First-principles data

Crystal	Space group	System	Functional	Vacuum work function [eV]
Hf2PdSi2	C2/m	(100) surface, 17.9 Å film	DFT-r2SCAN	4.11
trigonal Hf1 Nb1 S6 Zr1	P312, No. 149	2D form, 1 ML	optB86b-vdW	5.54
tetragonal Hf1 Si2 Ti2(101) surface	P4/mbm, No. 127	10.5 Å thick layer	N12	3.45
rhombohedral Au1 Ba1 O2(112̄0) surface	R3̄m, No. 166	10.4 Å thick layer	WC	4.27
Ag2WSe4	-	Nb substituting for W in a sheet, 1 in 4	DFT-PBEsol	5.51
rhombohedral Ga1 La1 Ni2(101̄0) surface	R3̄m, No. 166	12.0 Å thick layer	DFT-PBEsol	3.72
InAuNiSn	C2/m	(010) surface, 4.1 Å film	DFT-PBEsol	4.33
L12 ScRh₃(111) surface	-	4.5 Å thick layer	rVV10	4.68
tetragonal Sc1 Si1 Ti1(001) surface	P4/nmm, No. 129	7.2 Å thick layer	r2SCAN+rVV10	3.20
tetragonal Ag4 Al2 La1(100) surface	I4/mmm, No. 139	10.4 Å thick layer	DFT-PBEsol	3.98
rhombohedral Ag1 Cu8(0001) surface	R3̄, No. 148	12.5 Å thick layer	r2SCAN+D4	4.76
Cu1 O2 Sr1	-	thin film exposing the (100) face, thickness t ≈ 9 Å	DFT-r2SCAN	2.89
orthorhombic Cr2 Ga1 Se8 V2(110) surface	Imm2, No. 44	10.1 Å thick layer	DFT-PBEsol	5.04
Ag8P	I4/mmm	(110) surface, 12.1 Å film	HSE12s	4.12
In2 Ni2 Sr1	-	thin film exposing the (001) face, slab thickness of about 10 Å, surface indexed in the ordered cell	BLYP	3.73
hexagonal Nb1 Si1 Ti1(101̄0) surface	P6̄2m, No. 189	17.6 Å thick layer	DFT-HSE06	4.10
rhombohedral Ce3 Rh2(0001) surface	R3̄, No. 148	10.6 Å thick layer	DFT-r2SCAN	3.29
Ru2Co2NiSi10	-	(110) film, about 9 Å thick (on the ordered crystal's own axes), with W for the outermost Co	DFT-PBEsol	4.27
orthorhombic Hf2 N1 Zr1(100) surface	Cmmm, No. 65	4.8 Å thick layer	DFT-HSE06	4.05
hexagonal Au1 Ge1 Hf4 N2(112̄0) surface	P6̄m2, No. 187	8.0 Å thick layer	DFT-r2SCAN	3.54
hexagonal Ni1 Pt1 Y1(101̄0) surface	P6̄2m, No. 189	5.9 Å thick layer	r2SCAN+rVV10	3.53
hexagonal Au1 Hf1 Zn4(112̄0) surface	P6/mmm, No. 191	8.6 Å thick layer	DFT-HSE06	4.23
trigonal Co3 Ir1 Ni2(112̄0) surface	P3m1, No. 156	5.1 Å thick layer	HISS	4.35
cubic Au1 Ba2(001) surface	Fd3̄m, No. 227	9.9 Å thick layer	DFT-r2SCAN	2.40